Computed values

Task: estimate the r2SCAN result for Cl as an interstitial at the interface of C49-TiSi2(010) on Si0.5Ge0.5(001) (0.81×10¹⁴ per cm²) (remark: the Fermi level reaches a band edge; an idealized interface; this method failed its lab check).
Answer: electron Schottky barrier height shift, doped minus undoped 0.14 eV

Task: estimate the r2SCAN result for carbon replacing silicon at the interface between Ti5Si3(0001) and Si(111) (0.49 x 10^14 cm^-2) (remark: another sort of site lies lower; an idealized interface; this method failed its lab check).
Answer: electron Schottky barrier height shift, doped minus undoped -0.02 eV

Task: estimate the r2SCAN result for sulfur replacing silicon at the interface between WSi2(110) and Si(001) (0.56 x 10^14 cm^-2) (remark: an idealized interface; this method failed its lab check).
Answer: electron Schottky barrier height shift, doped minus undoped 0.05 eV

Task: estimate the r2SCAN result for CoSi2(001) contact to Si(001) with Co at half-monolayer coverage and aluminum substituted for silicon at the interface (1.69 x 10^14 cm^-2) (remark: an idealized interface; this method failed its lab check).
Answer: electron Schottky barrier height shift, doped minus undoped 0.03 eV

Q: What does r2SCAN give for P impurity on a mixed (Ge,Si) site at the interface between NiSi0.5Ge0.5(010) and Si0.5Ge0.5(001) (0.81 x 10^14 cm^-2) (remark: an idealized interface; this method failed its lab check)?
A: The electron Schottky barrier height shift, doped minus undoped is -0.01 eV.

Task: estimate the HSE06 result for tin replacing germanium at the interface between NiGe(010) and Ge(001) (1.55 x 10^14 cm^-2) (remark: a coarse k-mesh; an idealized interface; the same calculation in r2SCAN failed its lab check).
Answer: electron Schottky barrier height shift, doped minus undoped -0.02 eV

Task: estimate the HSE06 result for P-doped TiN(111)/4H-SiC(0001) interface (P on Si site) (3.05 x 10^14 cm^-2) (remark: carriers limit the shift; a lone dopant may differ; an idealized interface; the same calculation in r2SCAN failed its lab check on Si and Ge).
Answer: electron Schottky barrier height shift, doped minus undoped -1.34 eV

Task: estimate the r2SCAN result for interstitial hydrogen segregated at the NiSi0.5Ge0.5(010)/Si0.5Ge0.5(001) interface (0.81 x 10^14 cm^-2) (remark: another sort of site lies lower; a nearly equal site gives another shift; the Fermi level reaches a band edge; an idealized interface; this method failed its lab check).
Answer: electron Schottky barrier height shift, doped minus undoped 0.01 eV

Task: estimate the r2SCAN result for Er in place of Co at the interface of CoSi2(001) on Si(001), sevenfold (1.69×10¹⁴ per cm²) (remark: another sort of site lies lower; a lone dopant may differ; an idealized interface; this method failed its lab check).
Answer: electron Schottky barrier height shift, doped minus undoped -0.33 eV

Task: estimate the r2SCAN result for N in place of Si at the interface of C54-TiSi2(311) on Si(111) (1.3×10¹⁴ per cm²) (remark: another sort of site lies lower; an idealized interface; this method failed its lab check).
Answer: electron Schottky barrier height shift, doped minus undoped -0.05 eV

Task: estimate the r2SCAN result for chlorine interstitial at the TiSi(010)/Si(110) interface (1.59 x 10^14 cm^-2) (remark: another sort of site lies lower; a lone dopant may differ; an idealized interface; this method failed its lab check).
Answer: electron Schottky barrier height shift, doped minus undoped 0.11 eV

Task: estimate the r2SCAN result for arsenic replacing silicon at the interface between WSi2(110) and Si(111) (0.49 x 10^14 cm^-2) (remark: an idealized interface; this method failed its lab check).
Answer: electron Schottky barrier height shift, doped minus undoped -0.12 eV